{"formula": "Sc₄La₃BiO₁₂", "sg": "P1, #1", "case": "+2% biaxial strain in the (001) plane", "xc": "r²SCAN", "remark": "without LO-TO splitting", "highest zone-center phonon frequency [cm-1]": 674}
{"formula": "TaAg2Cu3", "sg": "P4mm", "case": "at 4 GPa", "xc": "r²SCAN+D3(BJ)-ATM", "density of states within about 0.2 eV of the Fermi level [states/eV per atom]": 0.482}